Relaxed structures from a DFT study of Fe on Ga's site next to interstitial Be in GaN (P63mc)

They can include metastable forms, forms that only their symmetry keeps from distorting, and reference structures, such as a clean host or a free molecule. Many lattices were held, and may come from another functional. Learned potentials proposed many of the starting structures, and made any amorphous part.

A supercell with the defect (1 Be, 1 Fe, 77 Ga and 78 N atoms, charge +2, net moment 5 μB), relaxed in HSE06:
157
Lattice="11.1438 -2.7574 5.1846 -1.592 -8.2721 10.3692 6.3679 -5.5148 -10.3692" pbc="T T T"
N 7.943 -6.43 -8.417
Ga 6.354 -7.352 -7.782
N 6.356 -7.35 -5.826
N 9.543 -7.348 -5.84
N 12.743 -7.349 -5.836
N 4.777 -4.591 -5.82
Ga 11.143 -6.409 -5.285
Ga 6.352 -9.186 -5.194
Ga 4.767 -6.428 -5.187
Ga 7.944 -6.428 -5.202
Be 11.163 -8.265 -3.479
N 9.738 -9.088 -3.265
N 6.385 -9.181 -3.236
N 15.888 -9.18 -3.232
N 12.594 -9.102 -3.248
N 11.151 -6.607 -3.249
N 4.755 -6.428 -3.235
N 7.91 -6.411 -3.239
N 3.183 -3.675 -3.204
N 6.358 -3.674 -3.23
Ga 4.782 -10.112 -2.595
Fe 8.002 -10.086 -2.62
Ga 14.321 -10.107 -2.595
Ga 6.325 -7.346 -2.585
Ga 15.962 -7.344 -2.585
Ga 4.772 -4.595 -2.578
Ga 7.937 -4.572 -2.583
Ga 11.151 -10.297 -2.47
Ga 9.395 -7.26 -2.471
Ga 12.907 -7.257 -2.463
N 7.977 -10.101 -0.661
N 14.307 -10.101 -0.656
N 11.147 -4.622 -0.654
N 6.374 -12.864 -0.645
N 4.783 -10.107 -0.644
N 11.146 -10.131 -0.584
N 3.181 -7.353 -0.634
N 6.365 -7.35 -0.637
N 9.538 -7.346 -0.584
N 12.754 -7.345 -0.58
N 4.776 -4.597 -0.628
N 7.959 -4.599 -0.633
N 3.181 -1.837 -0.628
Ga 7.962 -11.95 -0.006
Ga 11.148 -11.987 0.042
Ga 14.324 -11.95 0
Ga 4.784 -11.944 -0.007
Ga 3.193 -9.189 -0.001
Ga 6.369 -9.189 -0.004
Ga 9.547 -9.197 0.037
Ga 12.741 -9.196 0.04
Ga 4.768 -6.436 0.003
Ga 7.929 -6.42 0.042
Ga 11.145 -6.429 0.04
Ga 14.359 -6.415 0.048
Ga 3.179 -3.678 0
Ga 6.366 -3.675 0.002
Ga 9.555 -3.684 -0.001
Ga 1.59 -0.914 -0.003
N 4.792 -11.942 1.947
N 7.965 -11.945 1.948
N 6.376 -9.191 1.949
N 9.549 -14.705 1.959
N 11.151 -11.956 1.977
N 14.335 -11.945 1.95
N 3.197 -9.182 1.952
N 9.554 -9.192 1.971
N 12.73 -9.192 1.972
N 1.583 -6.445 1.959
N 4.777 -6.438 1.955
N 7.956 -6.434 1.977
N 11.143 -6.434 1.974
N 3.175 -3.682 1.96
N 6.372 -3.677 1.959
N 9.559 -3.679 1.951
Ga 6.375 -12.863 2.587
Ga 9.55 -12.862 2.583
Ga 12.75 -12.871 2.597
Ga 4.786 -10.106 2.591
Ga 7.958 -10.111 2.598
Ga 11.143 -10.115 2.61
Ga 14.32 -10.113 2.603
Ga 6.364 -7.359 2.598
Ga 9.55 -7.354 2.609
Ga 12.735 -7.354 2.612
Ga 3.185 -7.349 2.591
Ga 1.575 -4.604 2.576
Ga 4.776 -4.602 2.563
Ga 7.971 -4.594 2.584
Ga 11.147 -4.591 2.602
Ga 3.169 -1.835 2.561
Ga 6.376 -1.833 2.564
N 14.334 -15.624 4.542
N 6.368 -12.867 4.543
N 9.553 -12.857 4.548
N 12.744 -12.868 4.549
N 4.777 -10.111 4.545
N 3.184 -7.354 4.547
N 1.578 -4.602 4.547
N 4.779 -4.603 4.532
N 7.974 -4.601 4.549
N 1.596 -10.111 4.55
N 7.96 -10.115 4.551
N 11.142 -10.114 4.558
N 6.367 -7.359 4.552
N 9.55 -7.356 4.558
N 12.732 -7.355 4.56
N 11.143 -4.594 4.553
Ga 3.165 -3.688 5.078
Ga 6.393 -3.69 5.085
Ga 12.752 -14.7 5.17
Ga 4.78 -11.944 5.186
Ga 7.953 -11.947 5.182
Ga 11.156 -11.948 5.182
Ga 3.19 -9.192 5.187
Ga 6.369 -9.2 5.185
Ga 9.55 -9.196 5.189
Ga 12.734 -9.194 5.19
Ga 1.588 -6.45 5.176
Ga 4.776 -6.448 5.172
Ga 7.958 -6.446 5.181
Ga 11.141 -6.433 5.187
Ga 9.562 -3.668 5.181
N 12.789 -14.676 7.131
N 7.97 -11.99 7.138
N 11.139 -11.98 7.139
N 3.18 -9.206 7.14
N 6.376 -9.219 7.14
N 9.545 -9.195 7.142
N 4.778 -6.494 7.134
N 1.61 -6.424 7.136
N 7.934 -6.416 7.138
N 11.13 -6.432 7.141
Ga 9.557 -12.882 7.776
Ga 12.764 -12.837 7.785
Ga 1.586 -10.11 7.79
Ga 4.772 -10.115 7.784
Ga 7.969 -10.132 7.778
Ga 11.135 -10.119 7.776
Ga 3.171 -7.391 7.787
Ga 6.383 -7.398 7.785
Ga 9.542 -7.352 7.775
Ga 0 -7.348 7.774
N 4.777 -10.111 9.736
N 7.966 -10.123 9.728
N 11.14 -10.119 9.729
N 3.188 -7.356 9.735
N 6.369 -7.36 9.734
N 9.545 -7.352 9.728
Ga 11.146 -11.953 10.371
Ga 3.182 -9.198 10.371
Ga 6.376 -9.203 10.368
Ga 9.551 -9.194 10.365
N 11.144 -11.946 12.322
N 6.377 -9.191 12.321
N 9.559 -9.187 12.317
Ga 7.97 -10.111 12.955
